Computed values

[B3LYP-D4/C-PCM with no outer waters] [RuI(H2O)5]⁺(aq), singlet state, octahedral geometry: Ru–I bond length = 2.741 Å, d_min(Ru–OH2) = 2.141 Å, max. ruthenium–water bond length r(Ru–O_w) = 2.170 Å